ordered Y2CSe0.5S0.5 [P-6m2, No. 187]
functional: r2SCAN meta-GGA
rigidity modulus: 75.0 GPa
modulus of elasticity: 182 GPa
Poisson's ratio: 0.22
volumetric mass density: 5.15 g cm⁻³
K: 107 GPa
elastic anisotropy (universal index): 0.03

MgTi8O16 [P1]
functional: r2SCAN+U
mean atomic volume: 10.8 Å³ per atom